Compound; System; Functional; Shortest nonbonded distance from adsorbate O to surface Se [Å]
Si(OEt)4 adsorbed on a free monolayer of WSe2; non-dissociative adsorption, θ = 0.66 nm⁻²; r²SCAN+rVV10; 3.31